Simulation summary

In3MoZr4 in P4/mmm, neutral indium vacancy defect (Vac_In) (13-fold site), 32 atoms per supercell, pure elements as reference by DFT (PBEsol) => formation energy 1.81 eV
Ge2La5Te in Fmmm, neutral germanium-on-tellurium antisite defect (Ge_Te), 32 atoms per supercell, pure elements as reference by DFT-LDA (remark: doubtful: it includes the strain energy of another functional's geometry) => formation energy 1.61 eV
N2Nb3 in R-3c, neutral nitrogen vacancy defect (Vac_N), 40-atom supercell, Nb-rich conditions by OFR2 (remark: doubtful: it includes the strain energy of another functional's geometry) => formation energy -0.11 eV
Pt8Sr3Zn in Cm, neutral platinum vacancy defect (Vac_Pt) (site 2 of 4), 36 atoms per supercell, pure elements as reference by HSE06 hybrid DFT (remark: doubtful: it includes the strain energy of another functional's geometry) => formation energy 2.33 eV
ordered Sn0.6Ge0.4 in I-4m2, neutral native tin interstitial (Sn_i), 30-atom supercell, Sn-rich conditions by r2SCAN meta-GGA => formation energy 2.75 eV
Au2MgSc3 in Pmc21, neutral magnesium vacancy defect (Vac_Mg), 24 atoms per supercell, pure elements as reference by PET-OMAD-S (machine-learned potential) => formation energy 1.70 eV
ordered Sr1.25Ca0.75Si in Pm, neutral strontium vacancy defect (Vac_Sr) (site 1 of 5), 24 atoms per supercell, pure elements as reference by r2SCAN+D3(BJ)-ATM => formation energy 3.19 eV
Ca2Pd9Zr in P4/mmm, neutral zirconium-on-calcium antisite defect (Zr_Ca), 24 atoms per supercell, pure elements as reference by DFT (PBEsol) => formation energy -1.69 eV
Cl2H4O2V in C2/m, neutral native chlorine interstitial (Cl_i), 45 atoms per supercell, pure elements as reference by HSE06 hybrid DFT (remark: not the ground state; doubtful: it includes the strain energy of another functional's geometry) => formation energy 0.64 eV
F5Fr2Zn in P4/mmm, neutral fluorine vacancy defect (Vac_F) (5-fold site), 32 atoms per supercell, pure elements as reference by PET-MAD-S 1.6 (machine-learned potential) => formation energy -0.48 eV
AuGe2In3Sr3 in P31m, neutral germanium vacancy defect (Vac_Ge), 27 atoms per supercell, pure elements as reference by r2SCAN meta-GGA (remark: doubtful: it includes the strain energy of another functional's geometry) => formation energy 1.08 eV
AgGa2Pd2Sc in P-3m1, neutral palladium-on-silver antisite defect (Pd_Ag), 36 atoms per supercell, pure elements as reference by DFT (PBEsol) => formation energy -1.04 eV
ordered Sn0.5Ge0.5In2Se4 in R3m, neutral indium-on-selenium antisite defect (In_Se) (next to 1 Ge and 3 In), 28 atoms per supercell, pure elements as reference by optB88-vdW (remark: doubtful: it includes the strain energy of another functional's geometry) => formation energy 1.15 eV
ordered ZnS0.5Se0.25Te0.25 in I-4, neutral lithium interstitial defect (Li_i), 32 atoms per supercell, pure elements as reference by optB88-vdW (remark: doubtful: it includes the strain energy of another functional's geometry) => formation energy 0.81 eV
Cl6CsMnV in P312, neutral copper interstitial defect (Cu_i), 27 atoms per supercell, pure elements as reference by r2SCAN meta-GGA (remark: doubtful: the run may have ended in a false, metastable or unconverged electronic or spin state) => formation energy -0.11 eV
HfV6P4 in P-6m2, neutral P vacancy (9-fold site), 33-atom cell, from the pure elements by r2SCAN+SOC (remark: doubtful: it includes the strain energy of another functional's geometry) => formation energy 3.87 eV